First-principles data

Within HSE06 on r2SCAN geometries, an O atom (bonded to 1 In, 1 Ga and 1 Zn; 2.67 Å from the defect) at an O vacancy holding one H (charge +1; as H on metal; the missing O was bonded to 1 In, 2 Ga and 1 Zn; nearest metals Ga at 1.7 Å, In at 2.5 Å, Ga at 2.6 Å, Zn at 2.7 Å and Ga at 3.4 Å) in reduced-density amorphous InGaZnO₄ (ρ = 5.53 g cm⁻³) (remark: such values missed their lab check; a learned potential made the glass) is found to have a NQCC C_Q for ¹⁷O of 5.31 MHz. An O atom (bonded to 1 In, 2 Ga and 1 Zn; 3.14 Å from the defect) at an O vacancy (charge 0; the missing O was bonded to 1 In, 2 Ga and 1 Zn; nearest metals In at 1.4 Å, Ga at 1.8 Å, Zn at 2.5 Å, Ga at 2.5 Å and Ga at 3.5 Å) in amorphous In-Ga-Zn oxide (In:Ga:Zn = 1:2:1) was studied in LAK on r2SCAN geometries (remark: such values missed their lab check; a learned potential made the glass), where its NQCC C_Q for ¹⁷O equals -1.36 MHz. Within r2SCAN with semicore states, an O atom (bonded to 2 In and 2 Zn at 1.89 to 2.30 Å) in amorphous 5:1:3 indium-gallium-zinc oxide (defect-free quenched configuration #1) (remark: such values missed their lab check; a learned potential made the glass) is found to have a NQCC C_Q for ¹⁷O of -2.30 MHz. An O atom (bonded to 1 In and 2 Ga; 3.29 Å from the defect) at interstitial H (charge +1; as a hydroxyl; nearest metals In at 2.5 Å, Zn at 2.5 Å, Zn at 2.5 Å, Ga at 2.9 Å and In at 3.2 Å) in amorphous 1:1:2 indium-gallium-zinc oxide was studied in r²SCAN (remark: such values missed their lab check; a learned potential made the glass), where its NQCC C_Q for ¹⁷O equals 5.03 MHz and its quadrupolar asymmetry parameter ηQ equals 0.54.